Simulation summary

According to DFT (r2SCAN), the calcium titanium nitride Ca3TiN3 (Cmcm) has a computed least direct gap of 1.16 eV.
According to DFT (r2SCAN), the strontium copper scandium fluoride SrCuScF6 (P-1) has a computed least direct gap of 2.22 eV.
At the HSEsol level, Rb2PaNbS6 (Fm-3m) shows a computed least direct gap of 0.47 eV, a computed band gap with spin-orbit coupling of 0.40 eV, a density of 4.53 g/cm³ and an energy above competing phases of 120 meV/atom.
According to hybrid DFT (HSE06), AlTaO4 (I41/a) has a computed least direct gap of 5.33 eV.
At the hybrid DFT (HSE06) level, cubic Na3PSe4 shows a computed least direct gap of 2.08 eV and a computed band gap with spin-orbit coupling of 2.02 eV.
According to r2SCAN+rVV10, the strontium lutetium copper telluride SrLuCuTe3 (Cmcm) has a computed least direct gap of 1.11 eV.
At the hybrid DFT (HSE06) level, K13Fe17O32 (I-4) shows a computed least direct gap of 2.88 eV, a density of 3.30 g/cm³ and an energy above competing phases of 31 meV/atom.
At the r2SCAN+U level, Nd2CoMnO6 (P21/c) (remark: 4f levels left out) shows a computed least direct gap of 2.07 eV.
According to HSE06+D3, Ag3CuTeS (I4_1md) has a computed least direct gap of 0.86 eV, a computed band gap with spin-orbit coupling of 0.71 eV, a density of 7.46 g/cm³ and an energy above competing phases of 68 meV/atom.
At the r2SCAN+U level, KCoPO4·H2O (Pc) shows a computed least direct gap of 3.59 eV.
According to DFT (r2SCAN), the barium tungsten sulfide Ba2WS5 (I4mm) has a computed least direct gap of 0.95 eV.
According to r2SCAN+rVV10, Sn2SbO6 (C2) has a computed least direct gap of 1.53 eV.
At the hybrid DFT (HSE06) level, NaLi4Sc6Cr3O6(CO3)10 (P1) shows a computed least direct gap of 4.54 eV.
At the r2SCAN+rVV10 level, the silver zinc sulfide Ag4ZnS3 (P2_1) shows a computed least direct gap of 0.82 eV.
At the hybrid DFT (HSE06) level, CdCN2 (R-3m) shows a computed least direct gap of 3.70 eV.
According to r2SCAN+U, NiTeO3 (Pnma) has a computed least direct gap of 2.93 eV.
According to hybrid DFT (HSE06), MgCN2 (Pnnm) has a computed least direct gap of 6.47 eV.
According to r2SCAN+U, LiVP2O7 (C2) has a computed least direct gap of 1.63 eV.
According to hybrid DFT (HSE06), BeO (Fm-3m) has a computed least direct gap of 10.64 eV. Measurements on BeO (P63mc) find a band gap of 10.59 eV (ground-state structure, not zinc-blende; at Γ).
At the hybrid DFT (HSE06) level, KSbN2 (I-42d) shows a computed least direct gap of 2.83 eV.
At the hybrid DFT (HSE06) level, Hf2ON2 (C2/c) shows a computed least direct gap of 3.28 eV, a density of 10.66 g/cm³ and an energy above competing phases of 78 meV/atom.
At the hybrid DFT (HSE06) level, ordered CdTe0.5Se0.5 (Pna2_1) shows a computed least direct gap of 1.56 eV.
According to hybrid DFT (HSE06), LuBi3O6 (R-3) has a computed least direct gap of 3.68 eV, a density of 8.68 g/cm³ and an energy above competing phases of 66 meV/atom.
According to hybrid DFT (HSE06), the aluminum vanadium oxide AlVO4 (P3_121) has a computed least direct gap of 5.28 eV.
According to DFT (r2SCAN), monoclinic CaC2-III has a computed least direct gap of 3.10 eV.
At the hybrid DFT (HSE06) level, MgAl2Se4 (R-3m) shows a computed least direct gap of 2.05 eV and a computed band gap with spin-orbit coupling of 1.90 eV.
At the hybrid DFT (HSE06) level, TiPtPb (F-43m) shows a computed least direct gap of 2.00 eV and a computed band gap with spin-orbit coupling of 1.05 eV.
At the hybrid DFT (HSE06) level, the gadolinium ruthenium oxide GdRuO4 (Pc) shows a computed least direct gap of 2.27 eV and a computed band gap with spin-orbit coupling of 2.14 eV.
According to hybrid DFT (HSE06), LiSiBO4 (I-4) has a computed least direct gap of 9.10 eV.
According to hybrid DFT (HSE06), the calcium magnesium hydride Ca4Mg3H14 (P-62m) has a computed least direct gap of 4.28 eV.
At the DFT (r2SCAN) level, the barium zinc oxide Ba3Zn2O5 (C2) shows a computed least direct gap of 2.53 eV.
At the r2SCAN+rVV10 level, HgGeBr3 (P-1) (no spin) shows a computed least direct gap of 2.20 eV.